We ran DFT (r2SCAN) on beta-lead(II) tellurite (remark: signs depend on the cell's orientation) and found that its piezoelectric stress coefficient (e14) is 0.05 C/m², its piezoelectric stress coefficient (e15) is 0.39 C/m², its piezoelectric stress coefficient (e31) is -0.55 C/m² and its piezoelectric stress coefficient (e33) is 0.16 C/m².

When HfO$_7$Si$_2$Sn in No. 5 is calculated with DFT (r2SCAN) (remark: signs depend on the cell's orientation), the piezoelectric stress coefficient (e34) is -0.01 C/m² and the piezoelectric stress coefficient (e36) is -0.15 C/m².

We ran r2SCAN+U and HSE06 on Mg$_2$O$_6$ScW in No. 1 (remark: signs depend on the cell's orientation) and found that its piezoelectric stress coefficient (e21) is -0.43 C/m², its piezoelectric stress coefficient (e22) is 0.33 C/m², its piezoelectric stress coefficient (e23) is -0.02 C/m², its piezoelectric stress coefficient (e24) is 0.22 C/m², its piezoelectric stress coefficient (e25) is -0.20 C/m² and its piezoelectric stress coefficient (e26) is 0.09 C/m².

We ran r2SCAN+U and HSE06 on CaGaMnO$_5$Sr in No. 5 (remark: signs depend on the cell's orientation) and found that its piezoelectric stress coefficient (e34) is -0.04 C/m² and its piezoelectric stress coefficient (e36) is -0.09 C/m².

When AlGa$_3$N$_4$ in No. 8 is calculated with DFT (r2SCAN) (remark: signs depend on the cell's orientation), the piezoelectric stress coefficient (e11) is 0.40 C/m², the piezoelectric stress coefficient (e12) is -0.40 C/m², the piezoelectric stress coefficient (e13) is -0.03 C/m², the piezoelectric stress coefficient (e15) is 0.57 C/m², the piezoelectric stress coefficient (e24) is -0.18 C/m² and the piezoelectric stress coefficient (e26) is -0.26 C/m².

We ran DFT (r2SCAN) on AlBiNi$_2$Zr$_2$ in No. 122 (remark: signs depend on the cell's orientation) and found that its piezoelectric stress coefficient (e14) is -0.06 C/m² and its piezoelectric stress coefficient (e36) is -0.01 C/m².

When melilite-type Ba$_2$FeGe$_2$O$_7$ is calculated with r2SCAN+U and HSE06 (remark: signs depend on the cell's orientation), the piezoelectric stress coefficient (e14) is 0.13 C/m² and the piezoelectric stress coefficient (e36) is -0.07 C/m².

When chalcopyrite-type N$_2$NaP is calculated with DFT (r2SCAN) (remark: signs depend on the cell's orientation), the piezoelectric stress coefficient (e14) is 0.38 C/m² and the piezoelectric stress coefficient (e36) is 1.61 C/m².

When AlO$_6$SbV in No. 102 is calculated with r2SCAN+U and HSE06 (remark: signs depend on the cell's orientation), the piezoelectric stress coefficient (e15) is -0.20 C/m², the piezoelectric stress coefficient (e31) is 0.00 C/m² and the piezoelectric stress coefficient (e33) is 0.27 C/m².

When Fe$_3$Ge$_2$V$_2$ in No. 160 is calculated with DFT (r2SCAN) (remark: signs depend on the cell's orientation), the piezoelectric stress coefficient (e15) is 0.80 C/m², the piezoelectric stress coefficient (e22) is 2.02 C/m², the piezoelectric stress coefficient (e31) is 0.74 C/m² and the piezoelectric stress coefficient (e33) is -1.17 C/m².

When Cd$_4$S$_2$SeTe in No. 121 is calculated with r2SCAN+rVV10 and r2SCAN (remark: signs depend on the cell's orientation), the piezoelectric stress coefficient (e14) is 0.22 C/m² and the piezoelectric stress coefficient (e36) is 0.23 C/m².

When AsNi$_2$O$_6$Sc in No. 146 is calculated with r2SCAN+U and HSE06 (remark: signs depend on the cell's orientation), the piezoelectric stress coefficient (e11) is -0.29 C/m², the piezoelectric stress coefficient (e14) is 0.02 C/m², the piezoelectric stress coefficient (e15) is 0.65 C/m², the piezoelectric stress coefficient (e22) is 0.29 C/m², the piezoelectric stress coefficient (e31) is 0.30 C/m² and the piezoelectric stress coefficient (e33) is 0.43 C/m².

When CrO$_8$VY$_2$ in No. 22 is calculated with r2SCAN+U and HSE06 (remark: signs depend on the cell's orientation), the piezoelectric stress coefficient (e14) is -0.58 C/m², the piezoelectric stress coefficient (e25) is 0.01 C/m² and the piezoelectric stress coefficient (e36) is -0.06 C/m².

We ran r2SCAN+rVV10 and r2SCAN on ZrGeTe4 in Cmc21 (remark: signs depend on the cell's orientation) and found that its piezoelectric stress coefficient (e15) is 0.11 C/m², its piezoelectric stress coefficient (e24) is 0.24 C/m², its piezoelectric stress coefficient (e31) is -0.09 C/m², its piezoelectric stress coefficient (e32) is 0.22 C/m² and its piezoelectric stress coefficient (e33) is 0.23 C/m².

We ran DFT (r2SCAN) on Ba$_5$ClO$_{15}$Re$_3$ in No. 185 (remark: signs depend on the cell's orientation) and found that its piezoelectric stress coefficient (e15) is -0.22 C/m², its piezoelectric stress coefficient (e31) is 0.16 C/m² and its piezoelectric stress coefficient (e33) is -0.32 C/m².

We ran DFT (r2SCAN) on Hf3Ni4Bi2Sb2 in I-42m (remark: signs depend on the cell's orientation) and found that its piezoelectric stress coefficient (e14) is -0.06 C/m² and its piezoelectric stress coefficient (e36) is 0.00 C/m².